{"formula": "clean Rh(111)", "case": "surface Rh atom (bonded to 9 Rh, and to Al of the adsorbate; level with the adsorbate-free surface's top heavy atom) beside reacted AlCl3 (split into AlCl2 (on Rh) and Cl (on Rh)), coverage 1.01 per nm²", "xc": "RPBE ΔSCF on r2SCAN+rVV10 geometries", "remark": "its lab check passed, but had no case like this; other products may be lower", "Fermi-referenced Rh 3d5/2 XPS binding energy calibrated to a single measured peak [eV]": 306.90, "Rh 3d5/2 BE shift from the substrate signal [eV]": -0.32}